DFT results

crystal, case, functional, remark, result
first intermediate in the aqueous cleavage of the Si-H bond of Si(CH3)3-H (a cluster model of hydrogen-rich SiC or SiCO) by OH⁻, "3 further explicit waters, etchant at 1 mol/L, associative path; at this point: adduct", ωB97M-V/SMD//B3LYP-D4, -, Wiberg index of the scissile Si–H bond to the leaving group 0.63; partial charge on the central Si from IAO population analysis 1.29 e; net atomic charge of the leaving H from IAO population analysis -0.35 e; Wiberg bond order (WBO) of the new silicon–oxygen bond 0.36
second transition state in the aqueous oxidation of the Si-H bond of SiH(GeH3)(OH)-H (a cluster model of SiGe) by HO2⁻, "3 further explicit waters, etchant at 1 mol/L, multistep oxidation; at this point: H-O forms, Si-H breaks, O-O breaks and H transfer", ωB97M-V/SMD//B3LYP-D4, "probably too high, as this functional overestimates saddles with a long O-O bond", Wiberg index of the scissile Si–H bond to the leaving group 0.54; partial charge on the central Si from IAO population analysis 1.05 e; net atomic charge of the leaving H from IAO population analysis -0.17 e
first transition state in the aqueous oxidation of the Si-H bond of SiH2(GeH3)-H (a cluster model of SiGe) by H2O2 with NH3, "3 further explicit waters, etchant at 1 mol/L, its parts already together, multistep oxidation; at this point: Si-O forms", ωB97M-V/SMD//B3LYP-D4, -, Wiberg index of the scissile Si–H bond to the leaving group 0.94; partial charge on the central Si from IAO population analysis 0.49 e; net atomic charge of the leaving H from IAO population analysis -0.15 e; Wiberg bond index (WBI) for the incipient Si–O bond 0.17
fourth intermediate in the aqueous cleavage of the Si-H bond of SiH(NH2)2-H (a cluster model of hydrogen-rich nitride or polysilazane) by water, "3 further explicit waters, in pure water, associative path; at this point: adduct", ωB97M-V/SMD//B3LYP-D4, -, Wiberg index of the scissile Si–H bond to the leaving group 0.76; partial charge on the central Si from IAO population analysis 1.29 e; net atomic charge of the leaving H from IAO population analysis -0.29 e
first transition state in the aqueous cleavage of the Si-H bond of Si(OH)3-H by HF2⁻ with NH4⁺, "3 further explicit waters, etchant at 1 mol/L, its parts already together, associative path; at this point: Si-F forms", ωB97M-V/SMD//B3LYP-D4, -, Wiberg index of the scissile Si–H bond to the leaving group 0.84; partial charge on the central Si from IAO population analysis 1.66 e; net atomic charge of the leaving H from IAO population analysis -0.22 e; Wiberg bond index (WBI) for the incipient Si–F bond 0.20
"transition state in the aqueous cleavage of the Si-H bond of Si-H at a corner of a ten-atom cage cut from silicon and capped with H, as on a (111) face (a cluster model of silicon) by HF2⁻ with NH4⁺", "3 further explicit waters, etchant at 1 mol/L, its parts already together, direct path with no adduct; at this point: Si-F forms, Si-H breaks and H transfer", ωB97M-V/SMD//B3LYP-D4, -, Wiberg index of the scissile Si–H bond to the leaving group 0.39; partial charge on the central Si from IAO population analysis 0.53 e; net atomic charge of the leaving H from IAO population analysis -0.27 e; Wiberg bond index (WBI) for the incipient Si–F bond 0.48
third transition state in the aqueous oxidation of the Si-H bond of SiH2(OH)-H by peracetic acid, "3 further explicit waters, etchant at 1 mol/L, multistep oxidation; at this point: H-O forms, Si-H breaks, O-O breaks and 3 H transfers", ωB97M-V/SMD//B3LYP-D4, -, Wiberg index of the scissile Si–H bond to the leaving group 0.59; partial charge on the central Si from IAO population analysis 1.10 e; net atomic charge of the leaving H from IAO population analysis -0.16 e
first intermediate in the aqueous cleavage of the Si-H bond of SiH2(OH)-H by OH⁻, "3 further explicit waters, etchant at 1 mol/L, associative path; at this point: adduct", ωB97M-V/SMD//B3LYP-D4, -, Wiberg index of the scissile Si–H bond to the leaving group 0.87; partial charge on the central Si from IAO population analysis 1.02 e; net atomic charge of the leaving H from IAO population analysis -0.24 e